Task: estimate the a fit to the RPA's screening (on r2SCAN's bands) result for Be2ZnSi3N6 [C222].
Answer: screening wavenumber 1.48 Å⁻¹

Task: estimate the r2SCAN+DMFT at 600 K with a fixed double counting, paramagnetic result for Mn4Ca3NaTe8 [R-3m] (double counting: fixed, bands: r2scan, kelvin: 600).
Answer: band gap of the paramagnetic state from DMFT 0.0 eV, largest dynamically screened local magnetic moment along a single axis in the paramagnetic phase (DMFT) 4.55 μ_B and largest equal-time local moment ⟨m_z²⟩^(1/2) from dynamical mean-field theory (DMFT) 4.59 μ_B

Q: What does DFT-r2SCAN give for BeScLiP2 [P3m1]?
A: The modulus of rigidity is 66 GPa and the Young's modulus is 159 GPa.

Q: What does DFT-r2SCAN give for TiAlScSrO6 [P21]?
A: The mean atomic volume is 10.6 Å^3/atom.

Task: estimate the r2SCAN+rVV10 result for AuGeP [R3m].
Answer: magnetic moment per atom 0.00 μ_B/atom

Task: estimate the DFT-r2SCAN result for GaAg3SiO5 [P4/n].
Answer: magnetic moment per atom 0.00 μ_B/atom

Q: What does DFT-HSE06 give for OsMg2TlO6 [R-3]?
A: The formation enthalpy is -1.55 eV atom⁻¹.

Q: What does DFT-r2SCAN give for Bi2YNa2Cs [Pmc21]?
A: The formation enthalpy is -0.64 eV atom⁻¹.